Calculated properties

[HSE06] Ir2 Mg1 Sc3 [P4/mmm], calcium on the magnesium site (Ca_{Mg}), 1/4 substitution: D(E) averaged from about 0.4 eV below to about 0.4 eV above EF = 0.353 states/eV per atom
[WC] Hf2 Rh1 [Fd3̄m], neutral missing rhodium atom (v_{Rh}), 24-atom supercell, Rh-rich conditions (remark: doubtful: it includes the strain energy of another functional's geometry): defect formation energy = 3.35 eV
[PBEsol] Ag1 Cu4 F8 [C2/m], neutral missing copper atom (v_{Cu}) (site 2 of 2), cell size N_atoms = 26 (remark: doubtful: the average over energy may be far from the value at the Fermi level itself, and can even change the other way): D(E) averaged from about 0.4 eV below to about 0.4 eV above EF = 0.375 states/eV per atom, spin polarization ratio near the Fermi energy = -63.42 %
[LDA] H2 Li1 N1, neutral missing hydrogen atom (v_{H}) in a sheet, cell size N_atoms = 48: total magnetic moment per cell = 1 μB
[vdW-DF2] B1 Co2 Sc1 Si1(100) surface [I4mm], film thickness 3.6 Å: D(E) averaged from about 0.2 eV below to about 0.2 eV above EF = 0.564 states/eV per atom
[r2SCAN+D3(BJ)] ordered PtSe₁.₆Te₀.₄ [P1̄], antimony on the selenium site (Sb_{Se}) (site 1 of 4), 1/16 substitution: ΔE_sub = -0.01 eV
[HSE06] C3 O1 Zr4 [Cmmm], neutral missing oxygen atom (v_{O}), cell size N_atoms = 32: D(E) averaged from about 0.4 eV below to about 0.4 eV above EF = 0.206 states/eV per atom
[rVV10] Mo1 Nb2 Se10 Ta2 [R3m], neutral missing selenium atom (v_{Se}) (site 8 of 10), cell size N_atoms = 45: D(E) averaged from about 0.4 eV below to about 0.4 eV above EF = 0.574 states/eV per atom